Computed values

Compound & Space group & Functional & Magnetic moment [μB per atom] \\
\hline
MgTiNb$_{2}$S$_{6}$ & Cm & r²SCAN & 0.00 \\
CsTlF$_{2}$ & P2$_{1}$/m & r2SCAN+rVV10 & 0.00 \\